First-principles data

r2SCAN run on AlN in P63mc, ordered alloy with Si on 1 of 8 N sites, wurtzite structure, neutral Al8N7Si cell of symmetry P3m1, in tension along [0001], other stresses relaxed finished: ΔV/V_0 at 10.6% tensile strain = 7.1 %, ΔV/V_0 at 11.2% tensile strain = 7.6 %
rev-vdW-DF2 run on α-cristobalite SiO2(101) with 4.9 single silanols per nm², band of the Si-O stretch of OH bonded to Si (mixed with the motion of the slab's own bonds; bend of OH bonded to Si; the lower in wavenumber of 2 such; 2 modes per cell) at the reacting site after the step O-Hf(C5H5)2Cl* + H2O → O-Hf(C5H5)2(OH)* + HCl (earlier: HfCp2Cl2 binds at O-H and loses Cl as HCl), 1.6 nm² cell (remark: the product may have lower forms) finished: average length of the stretching bonds = 1.648 Å